Computed values

## Y8AsTe3S3 (space group R-3m, no. 166)
r2SCAN+rVV10 results
average Bader charge of Y: 1.54 e
average Bader charge of As: -2.01 e
average Bader charge of Te: -1.54 e
average Bader charge of S: -1.90 e

## rock-salt rubidium hydride
r2SCAN+rVV10 results
average Bader charge of Rb: 0.77 e
average Bader charge of H: -0.77 e

## SrAg2SiSe2S2 (space group C2, no. 5)
DFT-r2SCAN results
average Bader charge of Ag: 0.35 e
average Bader charge of Sr: 1.59 e
average Bader charge of Si: 2.47 e
average Bader charge of Se: -1.11 e
average Bader charge of S: -1.27 e

## lanthanum copper antimonide (La3Cu3Sb4) (space group I-43d, no. 220)
DFT-r2SCAN results
average Bader charge of La: 1.53 e
average Bader charge of Cu: -0.34 e
average Bader charge of Sb: -0.89 e

## K3Na2LiTeO6 (space group Cc, no. 9)
DFT-r2SCAN results
average Bader charge of K: 0.83 e
average Bader charge of Na: 0.86 e
average Bader charge of Li: 0.88 e
average Bader charge of Te: 3.31 e
average Bader charge of O: -1.40 e

## La8CoRuIr2 intermetallic (space group P2/m, no. 10)
DFT-r2SCAN results
average Bader charge of La: 1.03 e
average Bader charge of Co: -1.79 e
average Bader charge of Ru: -2.08 e
average Bader charge of Ir: -2.21 e

## Sr2Co2P2N (space group C2/m)
DFT-r2SCAN results
average Bader charge of Sr: 1.41 e
average Bader charge of Co: 0.39 e
average Bader charge of P: -1.10 e
average Bader charge of N: -1.39 e

## ScZr2Au intermetallic (space group P4mm, no. 99)
DFT-r2SCAN results
average Bader charge of Sc: 1.31 e
average Bader charge of Zr: 0.16 e
average Bader charge of Au: -1.64 e